{"formula": "LaPd9Bi2", "sg": "P4/mmm", "xc": "r2SCAN", "R(450 nm) [%]": 55, "R(550 nm) [%]": 58, "R(633 nm) [%]": 60, "R(650 nm) [%]": 60}
{"formula": "orthorhombic FeNiPd4", "sg": "Cmmm", "xc": "r2SCAN", "R(450 nm) [%]": 65, "R(550 nm) [%]": 70, "R(633 nm) [%]": 70, "R(650 nm) [%]": 70}
{"formula": "tetragonal Sr3Sn4Bi", "sg": "I4/mcm", "xc": "r2SCAN", "R(450 nm) [%]": 50, "R(550 nm) [%]": 53, "R(633 nm) [%]": 56, "R(650 nm) [%]": 56}
{"formula": "cubic BaGa12Ge4", "sg": "Im-3", "xc": "r2SCAN", "R(450 nm) [%]": 67, "R(550 nm) [%]": 65, "R(633 nm) [%]": 66, "R(650 nm) [%]": 67}
{"formula": "NbV2Ga", "sg": "P4/mmm", "xc": "r2SCAN", "R(450 nm) [%]": 51, "R(550 nm) [%]": 59, "R(633 nm) [%]": 57, "R(650 nm) [%]": 57}
{"formula": "tetragonal Ti4MoIr5", "sg": "P4/mmm", "xc": "r2SCAN", "R(450 nm) [%]": 58, "R(550 nm) [%]": 58, "R(633 nm) [%]": 57, "R(650 nm) [%]": 56}
{"formula": "tetragonal Sc3SiC", "sg": "P4/mbm", "xc": "r2SCAN", "R(450 nm) [%]": 40, "R(550 nm) [%]": 44, "R(633 nm) [%]": 45, "R(650 nm) [%]": 44}
{"formula": "MgTiRhIn", "sg": "P4mm", "xc": "r2SCAN", "R(450 nm) [%]": 55, "R(550 nm) [%]": 51, "R(633 nm) [%]": 51, "R(650 nm) [%]": 51}
{"formula": "orthorhombic LaPtAl", "sg": "Pnma", "xc": "r2SCAN", "R(450 nm) [%]": 47, "R(550 nm) [%]": 49, "R(633 nm) [%]": 53, "R(650 nm) [%]": 53}
{"formula": "rhombohedral Th3Pt4", "sg": "R-3", "xc": "r2SCAN", "R(450 nm) [%]": 44, "R(550 nm) [%]": 47, "R(633 nm) [%]": 52, "R(650 nm) [%]": 52}
{"formula": "rhombohedral Rh3Se8", "sg": "R-3", "xc": "r2SCAN", "R(450 nm) [%]": 46, "R(550 nm) [%]": 49, "R(633 nm) [%]": 45, "R(650 nm) [%]": 45}
{"formula": "La3Sn4", "sg": "Cmcm", "xc": "r2SCAN", "R(450 nm) [%]": 48, "R(550 nm) [%]": 51, "R(633 nm) [%]": 52, "R(650 nm) [%]": 52}
{"formula": "orthorhombic AgAuSnSe4", "sg": "Imma", "xc": "r²SCAN+rVV10", "R(450 nm) [%]": 28, "R(550 nm) [%]": 28, "R(633 nm) [%]": 32, "R(650 nm) [%]": 32}
{"formula": "hexagonal CaGaSi", "sg": "P-6m2", "xc": "r2SCAN", "R(450 nm) [%]": 51, "R(550 nm) [%]": 36, "R(633 nm) [%]": 27, "R(650 nm) [%]": 27}
{"formula": "YNi6As4", "sg": "P-6m2", "xc": "r2SCAN", "R(450 nm) [%]": 42, "R(550 nm) [%]": 44, "R(633 nm) [%]": 46, "R(650 nm) [%]": 46}
{"formula": "cubic CuAl2S4", "sg": "Fd-3m", "xc": "r2SCAN", "R(450 nm) [%]": 13, "R(550 nm) [%]": 7, "R(633 nm) [%]": 4, "R(650 nm) [%]": 3}
{"formula": "tetragonal BaPd2GeAs", "sg": "I4/mmm", "xc": "r2SCAN", "R(450 nm) [%]": 40, "R(550 nm) [%]": 44, "R(633 nm) [%]": 48, "R(650 nm) [%]": 49}
{"formula": "rhombohedral Ti4C3", "sg": "R-3m", "xc": "r2SCAN", "R(450 nm) [%]": 48, "R(550 nm) [%]": 45, "R(633 nm) [%]": 49, "R(650 nm) [%]": 49}
{"formula": "trigonal Pd2SnSe3", "sg": "P-3m1", "xc": "r2SCAN", "R(450 nm) [%]": 54, "R(550 nm) [%]": 59, "R(633 nm) [%]": 58, "R(650 nm) [%]": 57}
{"formula": "ZrRhAs", "sg": "Pnma", "xc": "r2SCAN", "R(450 nm) [%]": 50, "R(550 nm) [%]": 50, "R(633 nm) [%]": 54, "R(650 nm) [%]": 54}
{"formula": "monoclinic TiPd2Au2", "sg": "C2/m", "xc": "r2SCAN", "R(450 nm) [%]": 63, "R(550 nm) [%]": 57, "R(633 nm) [%]": 56, "R(650 nm) [%]": 57}
{"formula": "orthorhombic Zr3Rh", "sg": "Cmcm", "xc": "r2SCAN", "R(450 nm) [%]": 56, "R(550 nm) [%]": 59, "R(633 nm) [%]": 60, "R(650 nm) [%]": 61}
{"formula": "tetragonal WNi12Sn3", "sg": "P4/mmm", "xc": "r2SCAN", "R(450 nm) [%]": 56, "R(550 nm) [%]": 59, "R(633 nm) [%]": 64, "R(650 nm) [%]": 65}
{"formula": "tetragonal ZrTiCu4", "sg": "P4/mmm", "xc": "r2SCAN", "R(450 nm) [%]": 47, "R(550 nm) [%]": 51, "R(633 nm) [%]": 53, "R(650 nm) [%]": 54}